Simulation summary

HSE06+D3(BJ) run on IO2F in Cc, +1% (010) biaxial strain (remark: doubtful: it relaxed to a cell whose proportions differ from the given one's by over 8%) finished: theoretical minimum direct band gap = 4.449 eV, strain energy = 0.399 meV atom⁻¹, mean biaxial stress (tension positive) = 0.352 GPa
DFT (PBEsol) run on InWN3 in P2_1/m finished: formation energy per atom = -0.11 eV per atom